- Si on Ga's site near the interface of amorphous Al2O3 on β-Ga2O3(-201), 2.3 Å into the β-Ga2O3 from interface 1: DFT (r2SCAN) (remark: one site in one model; shallow levels aren't counted) stable charge across the gap of β-Ga2O3 1 e
- oxygen vacancy in amorphous tin–zinc oxide (Sn:Zn atomic ratio 2:1), mean for 3 oxygen sites, each surrounded by 3 Sn: hybrid DFT (HSE06) (remark: a learned potential made the glass; probably too shallow; leaves out levels buried in the valence band; some of its traps are shallow in r2SCAN, and may ionise in a larger cell) occupied KS defect level relative to the CBM, charge state 0 -1.09 eV
- amorphous Ga-Zn oxide (Ga:Zn = 1:2), O atom (bonded to 1 Ga and 3 Zn; 3.99 Å from the defect) at an O vacancy with one H 2.6 Å away (charge -1; as H on metal; the missing O was bonded to 4 Zn; the metals nearest to the vacant site are Zn at 1.5 Å, Zn at 1.6 Å, Zn at 1.8 Å, Zn at 2.1 Å and Zn at 3.5 Å): DFT (r2SCAN) (remark: such values missed their lab check; a learned potential made the glass; metals trap two of the electrons, and in HSE06 such forms are almost never as stable as charge +1) ¹⁷O QCC (C_Q) -2.42 MHz, quadrupolar asymmetry 0.65
- second intermediate in the aqueous oxidation of the In-P bond of In(OH)2(H2O)-PH2 (a cluster model of InP) by H2O2, 2 further explicit waters, etchant at 1 mol/L, multistep oxidation; at this point: with the bond whole and a new group other than water on the metal after the oxidant has split: B3LYP-D4/C-PCM In–P(leaving group) distance 2.552 Å
- InGaZnO4 (space group R3m) with 6.25% Pb substitution on the In sublattice (7.7×10²⁰ cm⁻³), ordered uncharged dopants in a crystal with separate gallium and zinc layers, r2SCAN-optimized lattice of the undoped material, spin-orbit effects ignored: LAK on r2SCAN geometries (remark: not checked against measurements; its carriers are neither clearly free nor bound; the conduction band edge is ill-defined) doping-induced shift of the lowest sublevel of the split conduction band edge (majority spin) -0.789 eV, lowest majority-spin CBM sublevel spectral weight 43 %, 2nd-lowest majority-spin CBM sublevel shift (doped minus undoped) 0.440 eV, SW of the second-lowest conduction-band-edge sublevel, majority spin 57 %
- hexagonal La2O3 [P-3m1], Bi_La defect, net spin moment: 1 μB for charge +1, 0 μB for charge 0: HISS (remark: one charge is never the lowest (negative U); the host also self-traps holes; such values missed their lab check) vertical emission energy for radiative hole capture at charge state 0 0.33 eV, vertical optical transition energy for hole ionization at q = +1 2.37 eV
- hydroxylated m-HfO2(-111) with 2.3 terminal and 2.3 bridging OH groups per nm², band of the antisymmetric Hf-O stretch of O bonded to four Hf (one mode per cell) at the reacting site before the step (O)2HfCl2* + H2O → (O)2HfCl(OH)* + HCl (earlier: HfCl4 binds at O-H and loses Cl as HCl, then the grafted group loses Cl as HCl to another O-H), cell area 1.3 nm²: DFT (PBEsol) (remark: such values missed their lab check in r2SCAN+rVV10; less sure, as it couples to atoms that were held) harmonic vibrational frequency 550 1/cm
- α-cristobalite SiO2(101) with 4.9 single silanols per nm², gain peak (mostly the O-H stretch of weakly hydrogen-bonded OH bonded to Si) in the infrared difference spectrum (after less before, reacting groups only, field normal to the surface, 20 cm-1 line width) of the step O-Hf(OMe)3* + H2S → O-Hf(OMe)2(SH)* + MeOH (earlier: Hf(OMe)4 monomer binds at O-H and loses OMe as MeOH), 1.6 nm² cell: r2SCAN+rVV10 (remark: not checked against measurements; the product may have lower forms) infrared intensity per cell of a single line as high as the gain peak 160 km/mol
- CdCl2-on-HfSe2 parallel bilayer in the intermediate stacking midway between AbC AbC and AbC BcA, stacking order: bottom → top, anions: uppercase, in-plane lattices: strained to match: optB86b-vdW (remark: not checked against measurements) electrostatic potential jump from the vacuum below to the vacuum above 49.4 mV
- hexagonal Ti [P63/mmc], suspended (10-11)-oriented film, 1.78 nm in thickness,, 16-atomic-layer slab, Ti-terminated on both sides with an unrelaxed first interlayer spacing of 0.37 Å: DFT (r2SCAN) (remark: magnetic here, unlike the bulk, perhaps spuriously) relaxed interlayer spacing d_1,2 (layers numbered from the top) 0.397 Å, relaxed interlayer spacing d_2,3 (layers numbered from the top) 1.727 Å, relaxed interlayer spacing d_3,4 (layers numbered from the top) 0.337 Å
- O vacancy near the amorphous HfO2/amorphous Al2O3 interface, site in the amorphous Al2O3 film, 4.1 Å off interface 1, CN = 3 (Al): HISS (remark: one site in one model; shallow levels aren't counted; a nearby site is lower; a lower state of another sort isn't counted; a lower structure may be missing) equilibrium charge state for E_F = E_VBM of a-HfO2 2 e, charge state of lowest formation energy at the conduction band minimum of amorphous HfO2 0.00 e
- reaction of adsorbed WCl5 with adsorbed AlH3Cl to form adsorbed WHCl5 and AlH2Cl on W(110): harmonic transition-state theory on r2SCAN+rVV10//rev-vdW-DF2 (remark: the same calculation in rev-vdW-DF2 missed its lab check on barriers; a pose with a barely broken bond is lower; the path's real top is probably higher; only an estimate, as no saddle converged) base-10 logarithm of the per-site reverse rate constant in s⁻¹ at 300 °C and unit coverages 12.6
- a-InZnO (In:Zn = 1:5), Zn atom (bonded to 4 O; 3.76 Å from the defect) at an O vacancy holding one H (charge +1; as H on metal; the missing O was bonded to 2 In and 2 Zn; nearest metals Zn at 1.9 Å, In at 2.2 Å, In at 2.4 Å, Zn at 2.7 Å and Zn at 3.6 Å): DFT (r2SCAN) (remark: such values missed their lab check; a learned potential made the glass) C_Q (e²qQ/h) of ⁶⁷Zn 14.1 MHz, quadrupolar asymmetry 0.45
- clean GaP(110), etch step *GaBr2 + Br2(g) → *GaBr2-Br + Br (on 1 P), where Br is shared with Ga (Br2 splitting its Br-Br bond; once the site has reacted with 2 Br2), 1.25 nm² surface cell: HSE06-D3(BJ)//r2SCAN+rVV10 (remark: not checked against measurements; a barrierless path may exist; a higher saddle may lie on the way; a lower path may exist; the molecule first splits at other atoms; the saddle covers only a later part of the step; the saddle covers only part of the step) reverse activation energy 0.01 eV
- V_In near the Al2O3/In-terminated InP(001) interface, interface 1, upper (001) surface of InP, cation-terminated, adjoining Al2O3: site 3.5 Å within InP, bonded to 4 P: TASK (remark: one site in one model; the defect moves or rebonds away from this site; the same calculation in HSE06 missed its lab check) energy of the +1/0 transition level relative to the valence-band edge of InP 1.57 eV, energy of the 0/-3 transition level relative to the valence-band edge of InP 1.17 eV
- gaseous CrO2F, name: fluorodioxochromium: binary-encounter-Bethe (BEB) theory on G0W0 levels//ωB97X-D3(BJ) (remark: not checked against measurements) electron-impact ionisation rate coefficient for Maxwellian electrons at kT = 2 eV 4.7e-17 m³/s, electron-impact ionisation rate coefficient for Maxwellian electrons at kT = 3 eV 6e-16 m³/s, electron-impact ionisation rate coefficient for Maxwellian electrons at kT = 5 eV 5.5e-15 m³/s, electron-impact ionisation rate coefficient for Maxwellian electrons at kT = 10 eV 3.7e-14 m³/s
- 5-atom Co cluster on the β-Si3N4(10-10) surface terminated by 4.5 NH2 and 4.5 NH per nm², putative global minimum, unreacted with the surface: rev-vdW-DF2 (remark: the same calculation in r2SCAN+rVV10 missed its lab check; may include a change of the surface itself; rests on an intact structure that is metastable against reacting with the surface) −E_form per atom of the adsorbed cluster, relative to isolated adatoms (positive = stable) 1.92 eV
- anatase TiO2 [I41/amd], Co on Ti's site, charge 0, spin 1/2, about C2v symmetry, nucleus: O with 1 Co at 1.88 Å and 2 Ti at 1.94 to 2.00 Å, 1.88 Å from the atom with the most spin, mean of 2 alike: r2SCAN on HSE06 geometries (remark: a lower, rearranged state exists) oxygen-17 quadrupole coupling constant (QCC) -5.55 MHz, atomic spin population (Voronoi partitioning) 0.032 electrons
- rock-salt MgO, (B_Mg + Al_Mg) complex, charge +1, spin 1/2, about Cs symmetry, nucleus: B with 3 O at 1.53 Å and 3 Mg at 2.53 Å, part of the defect and with the most spin: hybrid DFT (HSE06) (remark: in a test radical the isotropic part was over 25% off the all-electron value) principal ¹¹B hyperfine coupling constant of smallest magnitude 617 MHz, intermediate-magnitude principal value of the ¹¹B hyperfine tensor 617 MHz, largest-magnitude principal value of the ¹¹B hyperfine tensor 732 MHz, core-polarization correction to the ¹¹B Fermi-contact hyperfine coupling -35.7 MHz
- 4H-SiC [P63mc], Ga on Si's site next to S on C's site, 4H polytype, charge 0, spin 1/2, on the hexagonal site of C and the hexagonal site of Si, about C1 symmetry, nucleus: Si with 3 C at 1.83 to 1.84 Å and 1 S at 2.19 Å, with the most spin: PBEsol on HSE06 geometries (remark: may not be the lowest state of this charge; the cell is far too small for this state; sensitive to the k-mesh) atomic spin population (Voronoi partitioning) 0.093 electrons
- interstitial La in amorphous TaC, relaxation started from the biggest holes in the network, averaged over sites: DFT (r2SCAN) (remark: a learned potential made the glass) Q_B(La), relaxed site 1.39 e, Bader volume of La at its equilibrium site 18.2 Å^3, La magmom, relaxed site 0 μ_B, relaxed NN distance around La 2.49 Å
- a Ga dangling bond (backed by three N) with Ge in place of the Ga near the interface of Si3N4 on the polar faces of GaN, 0.6 Å into the GaN from interface 1, the Ga face, (0001), of GaN against Si3N4: DFT (r2SCAN) (remark: one site in one model; not checked against measurements) passivation reaction energy (negative if exothermic) exchanging atoms with Ge and α-Ga (Fermi level at mid-gap of GaN) 0.80 eV
- BN [F-43m], C on B's site next to interstitial H, charge +1, spin 1/2, about C3v symmetry, nucleus: C with 1 H at 1.27 Å and 3 N at 1.44 Å, part of the defect and with the most spin: PBEsol on HSE06 geometries isotropic HFCC for ¹³C 96.4 MHz, axial component b of the carbon-13 hyperfine tensor (A∥ = a + 2b) 65.6 MHz, atomic spin population (Voronoi partitioning) 0.414 electrons
- otherwise H-terminated diamond (110) surface, reaction C2H4(g) → C2H4* (addition to dangling bonds; one C atom bonds to each site) at two top atoms that face each other across a trough (bare C and bare C), 1.07 nm² surface cell: rev-vdW-DF2//r2SCAN+rVV10 (remark: r2SCAN+rVV10 missed its lab check on barriers) activation barrier relative to the adsorbed state 0.32 eV, E_TS − E(separated reactants) 0.18 eV, reverse activation energy 3.80 eV, E_a,overall (largest energy increase from any state to a later one) 0.32 eV